First-principles data

Hf2MnCu [P4/mmm]
functional: DFT-r2SCAN
E<sub>f</sub>: -0.09 eV atom⁻¹

Ca2IrCu3Sn4 [P-4m2]
functional: DFT-r2SCAN
average QTAIM atomic volume of Ca: 14.9 Å^3
average QTAIM atomic volume of Ir: 26.6 Å^3
average QTAIM atomic volume of Cu: 18.0 Å^3
average QTAIM atomic volume of Sn: 25.3 Å^3

Au<sub>2</sub>CaSn<sub>2</sub> [P4/nmm, #129]
functional: DFT-r2SCAN
R at λ = 450 nm: 51 %
R at λ = 550 nm: 51 %
R at λ = 633 nm: 47 %
R at λ = 650 nm: 49 %

NbF5 [Pmc21]
functional: r²SCAN+rVV10
electron DOS effective mass: 12 m_0
conduction band effective density of states N<sub>c</sub> at 300 K: 1.1e+21 per cm³
energy separation between the two lowest conduction bands: 0.00 eV
hole mass: 25 m_0
m*<sub>DOS</sub>,h: 18 m_0
effective density of states at the valence band edge at 300 K: 1.9e+21 per cm³

C12H10N2O3 [P-1]
functional: r²SCAN+rVV10
occupation n_2p per C atom: 2.7
occupied C 2p band center relative to the valence band maximum: -4.75 eV
occupation n_1s per H atom: 0.7
occupied H 1s band center relative to the valence band maximum: -5.54 eV
occupation n_2p per O atom: 4.3
occupied O 2p band center relative to the valence band maximum: -4.07 eV

AlCoRuTa [F-43m, #216]
functional: DFT-r2SCAN
d(log moment)/d(log volume): 1.39
bulk modulus under hydrostatic loading: 227 GPa

La<sub>4</sub>Y<sub>5</sub> [I4/mmm, #139]
functional: DFT-r2SCAN
plasma frequency ω<sub>p</sub>: 2.60 eV
rms Fermi velocity ⟨v_F²⟩^(1/2): 3.12 ×10⁵ m/s
resistivity–mean free path product (ρλ): 24.0 ×10⁻¹⁶ Ω m²
ħω_p,min: 2.40 eV
maximum plasma frequency: 2.97 eV
ρλ product along the best axis: 18.4 ×10⁻¹⁶ Ω m²

FeHf<sub>2</sub>Rh [P4/mmm, #123]
functional: DFT-r2SCAN
DOS at the Fermi level: 0.52 per eV per atom